{"formula": "HgAl2TeSe3", "sg": "P1", "xc": "r2SCAN + SOC", "valence spin splitting [meV]": 4, "valence spin splitting coefficient α [eV Å]": 0.21, "conduction spin splitting [meV]": 5, "conduction spin splitting coefficient α [eV Å]": 0.28}
{"formula": "K3Na2SnAs3", "sg": "Cmce", "xc": "r2SCAN + SOC", "valence spin splitting [meV]": 0.00, "valence spin splitting coefficient α [eV Å]": 0.00, "conduction spin splitting [meV]": 0.00, "conduction spin splitting coefficient α [eV Å]": 0.00}
{"formula": "LaY2TaO7", "sg": "Cmcm", "xc": "r2SCAN + SOC", "valence spin splitting [meV]": 0.00, "valence spin splitting coefficient α [eV Å]": 0.00, "conduction spin splitting [meV]": 0.00, "conduction spin splitting coefficient α [eV Å]": 0.00}
{"formula": "Na2AgYBr6", "sg": "R3", "xc": "r2SCAN + SOC", "valence spin splitting [meV]": 83, "valence spin splitting coefficient α [eV Å]": 0.50, "conduction spin splitting [meV]": 0.00}
{"formula": "LiTl3Ce2S6", "sg": "C2/m", "xc": "r2SCAN + SOC", "valence spin splitting [meV]": 0.00, "valence spin splitting coefficient α [eV Å]": 0.00, "conduction spin splitting [meV]": 0.00, "conduction spin splitting coefficient α [eV Å]": 0.00}
{"formula": "C14H12N6S2", "sg": "P-1", "xc": "r2SCAN + SOC", "valence spin splitting [meV]": 0.00, "valence spin splitting coefficient α [eV Å]": 0.00, "conduction spin splitting [meV]": 0.00, "conduction spin splitting coefficient α [eV Å]": 0.00}
{"formula": "RaAtF", "sg": "P4/nmm", "xc": "r2SCAN + SOC", "valence spin splitting [meV]": 0.00, "valence spin splitting coefficient α [eV Å]": 0.00, "conduction spin splitting [meV]": 0.00, "conduction spin splitting coefficient α [eV Å]": 0.00}
{"formula": "Ag2HgGeTe2Se2", "sg": "C2", "xc": "r2SCAN + SOC", "valence spin splitting [meV]": 130, "valence spin splitting coefficient α [eV Å]": 3.1, "conduction spin splitting [meV]": 110, "conduction spin splitting coefficient α [eV Å]": 2.6}
{"formula": "pyrochlore Sn2Nb2O7", "xc": "r2SCAN + SOC", "valence spin splitting [meV]": 0.00, "valence spin splitting coefficient α [eV Å]": 0.00, "conduction spin splitting [meV]": 0.00, "conduction spin splitting coefficient α [eV Å]": 0.00}
{"formula": "Li3BiBr6", "sg": "C2", "xc": "r2SCAN + SOC", "valence spin splitting [meV]": 10, "conduction spin splitting [meV]": 29}
{"formula": "Rb3LaF6", "sg": "C2/m", "xc": "r2SCAN + SOC", "valence spin splitting [meV]": 0.00, "valence spin splitting coefficient α [eV Å]": 0.00, "conduction spin splitting [meV]": 0.00, "conduction spin splitting coefficient α [eV Å]": 0.00}
{"formula": "C2H10K4N2OPbSe4", "sg": "P-1", "xc": "r2SCAN + SOC", "valence spin splitting [meV]": 0.00, "valence spin splitting coefficient α [eV Å]": 0.00, "conduction spin splitting [meV]": 0.00, "conduction spin splitting coefficient α [eV Å]": 0.00}